| formula | symmetry | case | functional | remark | net magnetic moment of the simulation cell (spin only) [μB] | max. atomic spin moment ms [μB] |
|---|---|---|---|---|---|---|
| Li4PbSe2I2 | P4/mmm, No. 123 | Sb substitutional on Se (Sb_Se), doped with 25% antimony | PBE | - | 1 | 0.471 |
| PtSSe | P3m1, No. 156 | Al substitutional on Pt (Al_Pt) (next to 6 Se), sublattice concentration 1/8 | PBE+D3(BJ) | doubtful | 0.306 | 0.012 |
| beta-Si3N4 | - | neutral vacancy on the N sublattice (V_N) (site 1 of 2), 28-atom supercell | PBE | doubtful | 0.999 | 0.103 |
| MoSSe | P-6m2, No. 187 | In substitutional on Mo (In_Mo) (next to 6 Se), sublattice concentration 1/8 | PBE+D3(BJ) | doubtful | 0.479 | 0.097 |